We ran a mean-field microkinetic model on r²SCAN+rVV10//rev-vdW-DF2 (worse than guessing on published processes) on thermal ALD of Mo on Mo(110) from MoOCl3, then HI, then H2 (doses: 10 Pa for 2 s then 100 Pa for 10 s then 100 Pa for 10 s, with 5 s purges) (remark: this model missed its lab check; saturation is unsure, as dense layers rebuild the surface; no growth of Mo, with solid MoO2 favoured; that may be false, as this functional puts deposition too far uphill) and found that its net Mo growth per cycle (200 °C) is 0.00 atoms/nm², its net Mo growth per cycle (300 °C) is 0.00 atoms/nm² and its net Mo growth per cycle (400 °C) is 0.00 atoms/nm².